Computed values

formula  symmetry  system  experiment  method  remark  result
In₂Sc₂YN₅  I4/mmm  -  -  r2SCAN  -  unit cell dimension a 3.300 Å; length of lattice vector c 23.28 Å; theoretical density 6.269 g/cc; average distance from each atom to its closest neighbor 2.258 Å
ZnFe₂Si  P4/mmm  +4.5% uniaxial strain along [001]  -  PBEsol  -  unit cell dimension a 2.723 Å; length of lattice vector c 6.001 Å; theoretical density 7.654 g/cc; average distance from each atom to its closest neighbor 2.393 Å; shortest bond length from Zn to its first coordination sphere 2.547 Å; largest Zn–ligand distance in the first coordination shell 3.001 Å
Mn₂MgCl₆  C2/m  -  -  r²SCAN+rVV10  not the ground state  unit cell dimension a 15.71 Å; lattice constant b 3.653 Å; length of lattice vector c 7.191 Å; theoretical density 2.853 g/cc; average distance from each atom to its closest neighbor 2.515 Å; lattice angle β of the conventional cell 101.9 deg
ordered Pb₂CdSe₂.₅Te₀.₅  P-3m1  -  -  r2SCAN  -  unit cell dimension a 4.297 Å; length of lattice vector c 21.05 Å; theoretical density 7.776 g/cc; average distance from each atom to its closest neighbor 3.013 Å
Pb₃MgS₂Se₂  R-3m  -  -  r2SCAN  -  unit cell dimension a 4.142 Å; length of lattice vector c 41.52 Å; theoretical density 7.008 g/cc; average distance from each atom to its closest neighbor 2.920 Å
Al₂CoPd₆  Fmmm  +1% biaxial strain in the (001) plane  -  PBEsol  -  unit cell dimension a 4.026 Å; lattice constant b 10.51 Å; length of lattice vector c 11.87 Å; theoretical density 9.936 g/cc; average distance from each atom to its closest neighbor 2.540 Å; shortest bond length from Al to its first coordination sphere 2.508 Å
MgBeSi2P4  I-4  -  -  r2SCAN  -  unit cell dimension a 5.365 Å; length of lattice vector c 10.41 Å; theoretical density 2.366 g/cc; average distance from each atom to its closest neighbor 2.268 Å
Ag2CdSiS4  I-42m  -  -  PBEsol  -  unit cell dimension a 5.523 Å; length of lattice vector c 11.32 Å; theoretical density 4.661 g/cc; average distance from each atom to its closest neighbor 2.283 Å
ordered GaP₀.₄As₀.₄Sb₀.₂  C2  -  -  r2SCAN  -  unit cell dimension a 12.65 Å; lattice constant b 5.670 Å; length of lattice vector c 8.948 Å; theoretical density 4.979 g/cc; average distance from each atom to its closest neighbor 2.411 Å; lattice angle β of the conventional cell 134.8 deg
Si8Ge3C3Sn2  Pm  at 4.5 GPa  -  r2SCAN  -  unit cell dimension a 6.368 Å; lattice constant b 3.603 Å; length of lattice vector c 12.16 Å; theoretical density 4.321 g/cc; average distance from each atom to its closest neighbor 2.117 Å; shortest bond length from Sn to its first coordination sphere 2.177 Å
CoVGe  Pnma  -1% biaxial strain in the (100) plane  -  r2SCAN  -  unit cell dimension a 6.083 Å; lattice constant b 3.595 Å; length of lattice vector c 6.832 Å; theoretical density 8.112 g/cc; average distance from each atom to its closest neighbor 2.362 Å; shortest bond length from Ge to its first coordination sphere 2.280 Å
LaCrCl2F4  I4/mmm  spins ferromagnetic  -  r2SCAN  -  unit cell dimension a 5.960 Å; length of lattice vector c 10.34 Å; theoretical density 3.055 g/cc; average distance from each atom to its closest neighbor 2.067 Å
V2Se3  C2/m  +1.6% uniaxial strain along [010]  -  r²SCAN+D3(BJ)  -  unit cell dimension a 12.95 Å; lattice constant b 3.248 Å; length of lattice vector c 11.31 Å; theoretical density 5.751 g/cc; average distance from each atom to its closest neighbor 2.458 Å; shortest bond length from Se to its first coordination sphere 2.427 Å
Ag₂N₂C₂SO  Pm  -  -  rev-vdW-DF2  -  unit cell dimension a 3.630 Å; lattice constant b 6.564 Å; length of lattice vector c 5.778 Å; theoretical density 3.810 g/cc; average distance from each atom to its closest neighbor 1.477 Å; lattice angle β of the conventional cell 90.63 deg
CsCl-type PbSe  -  at 4 GPa  PbSe (Fm-3m) at ambient pressure: density 8.15 g/cm³ (300 K)  r2SCAN  -  unit cell dimension a 3.684 Å; theoretical density 9.501 g/cc; average distance from each atom to its closest neighbor 3.191 Å; shortest bond length from Pb to its first coordination sphere 3.191 Å; largest Pb–ligand distance in the first coordination shell 3.191 Å; relative change in volume ΔV/V_0 -6.265 %
FeCo3B4  Pm  -  -  PBEsol  -  unit cell dimension a 3.899 Å; lattice constant b 3.026 Å; length of lattice vector c 5.127 Å; theoretical density 7.572 g/cc; average distance from each atom to its closest neighbor 1.952 Å; lattice angle β of the conventional cell 90.24 deg